Calculated properties

Task: estimate the r2SCAN+SOC result for the Zr2MoB6 (10-10) surface (space group #191) (18.6 Å film).
Answer: calculated band gap 0.00 eV